low-density a-InGaZnO4 model with ρ = 4.75 g·cm⁻³, 96 O atoms, pristine, quenched model 4 / DFT-r2SCAN (remark: not checked against measurements; a learned potential made the glass) / mean initial-state ΔEB(O 1s) for the 11 sites with 2 Ga + 1 Zn coordination (zero at the mean of all O sites): -0.11 eV / mean initial-state ΔEB(O 1s) for the 5 sites with 1 Ga + 2 Zn coordination (zero at the mean of all O sites): -0.11 eV / mean initial-state ΔEB(O 1s) for the 10 sites with 2 In + 1 Ga coordination (zero at the mean of all O sites): -0.02 eV / avg. O 1s ΔBE vs. overall mean (initial state, 8 sites bonded to 2 In + 1 Ga + 1 Zn): 0.42 eV / mean initial-state ΔEB(O 1s) for the 9 sites with 2 In + 1 Zn coordination (zero at the mean of all O sites): -0.16 eV / mean initial-state ΔEB(O 1s) for the 3 sites with 2 In + 2 Zn coordination (zero at the mean of all O sites): -0.03 eV
gas-phase reaction Ge(OMe)4 + HF → GeF(OMe)3 + MeOH / r²SCAN-D4//PBE0-D3(BJ) (remark: not checked against measurements; the barrier from the reactants' complex may be much higher) / Δ‡H (one step, 298 K, from separated reactants): 5.5 kJ/mol
gas-phase reaction AlH2Cl → AlH + HCl / transition-state theory on CCSD(T)//PBE0-D3(BJ) (remark: not checked against measurements) / log10 of the first-order rate coefficient at the high-pressure limit, in s⁻¹, at 200 °C: -19.6 / log10 of the first-order rate coefficient at the high-pressure limit, in s⁻¹, at 300 °C: -13.8 / log10 of the first-order rate coefficient at the high-pressure limit, in s⁻¹, at 400 °C: -9.6
Mo(110)-(2×1) with 0.5 ML of O in threefold hollow sites, C atom (bonded to O, and to 2 Mo of the surface) of intact adsorbed CO, adsorption density 0.89 nm⁻² / PBEsol ΔSCF on r²SCAN+rVV10 geometries (remark: not checked against measurements) / BE(C 1s) + Φ(adsorbate-free surface) − BE(C 1s, C bonded to O in CO gas): -5.89 eV
CH2C(N)N(a) → CH2CN(a) + N(a) on NiSi(111)-Ni/Si / rev-vdW-DF2 (remark: this method missed its lab check) / activation barrier relative to the adsorbed reactant: 1.40 eV
hydrogenated silicon nitride glass (SiN:H, H atomic fraction 20%) represented by Si44N62H26, reaction Si-H + H2S → Si-SH + H2 of one molecule with one Si-H bond, local environment of one 1.48 Å bond selected for an energetically low transition state: target Si linked to 1 H and 3 N, outgoing H to 1 Si / transition-state theory on r²SCAN+rVV10 (remark: not checked against measurements; the glass is a bond-switching model; other bonds change too; may be several orders of magnitude too high; no tunnelling or back reaction) / intrinsic rate constant at 25 °C with the molecule in place at the bond (log10 of the value in s⁻¹): -18.8 / log10(r/s⁻¹) for the per-bond rate r at 25 °C and an equilibrium gas pressure of 1 bar: -18.8
the reaction CH3CCHCCH* → CH3CCH* + CHC* on Si-terminated NiSi2(111) / RPBE//rev-vdW-DF2 (remark: not checked against measurements) / ΔE_rxn (species adsorbed separately): 1.33 eV
interstitial F in amorphous In-Ga-Zn oxide (In:Ga:Zn = 2:1:1), at a site where it rests at charge -1 as a fluoride ion, with F bonded to In at 2.11 Å, In at 2.30 Å, Fermi level at the conduction band minimum, against ½F2 / DD-PBE0 (remark: a learned potential made the glass; not checked against measurements; one site in one model; includes a lasting rearrangement of the glass) / formation energy in charge state -1: -3.41 eV